Compound, Symmetry, System, Theory, Remark, Result
In2Ga2N3Sb, Pm, -, r²SCAN, -, formation enthalpy 0.0 eV per atom
In2SiS, R-3m, -, r²SCAN, without LO-TO splitting, highest phonon wavenumber at q = 0 (without LO–TO splitting) 252 cm^-1
GaAl2Ag3Au3Y3, "Imm2, no. 44", +3.6% axial strain in the [001] direction, r²SCAN, -, density of states within about 0.4 eV of the Fermi energy 0.349 states/eV per atom; strain energy 3.338 meV/atom; uniaxial tensile stress (negative in compression) 1.350 GPa
RuSn2, I4/mcm, -1.6% biaxial strain in the (100) plane, HSE06, -, minimum optical phonon frequency ω_min at the Γ point (imaginary modes negative) 81.19 cm^-1